Computed values

clean (101)-oriented anatase-type TiO₂ surface, I atom (bonded to Si, and to Ti of the surface; one of 2 alike) of intact adsorbed SiH2I2, coverage = 0.86/nm2 by HSE06 ΔSCF on r2SCAN+rVV10 geometries (remark: not checked against measurements; at best metastable, as a reacted form is lower) -> ΔBE(I 3d5/2) vs. I bonded to Si in SiH₂I₂(g) -0.39 eV